Calculated properties

N vacancy near the interface of Si3N4 on polar Al0.25Ga0.75N surfaces, 1.8 Å from the N-face Al0.25Ga0.75N (000-1) interface (interface 2) into the amorphous Si3N4, bonded to 3 Si
functional: HISS
remark: one site in one model; a metastable level in HSE06; the carrier is trapped on other atoms nearby; the same calculation in HSE06 missed its lab check
transition level above valence band of Al0.25Ga0.75N (+1/0): 3.39 eV
transition level above valence band of Al0.25Ga0.75N (0/-1): 2.20 eV

interstitial H near the interface of Al2O3 on Al0.25Ga0.75N(0001), 5.0 Å into the Al0.25Ga0.75N from interface 2, the N face, (000-1), of Al0.25Ga0.75N against Al2O3, bonded to 1 Ga + 1 N at charge +1, bonded to 1 Al + 2 Ga at charge -1
functional: HSE
remark: one site in one model; one charge is only metastable; this method missed its lab check
transition level above valence band of Al0.25Ga0.75N (+1/0): 3.74 eV
transition level below conduction band of Al0.25Ga0.75N (+1/0): -0.03 eV
transition level above valence band of amorphous Al2O3 (+1/0): 4.79 eV
transition level below conduction band of amorphous Al2O3 (+1/0): 0.65 eV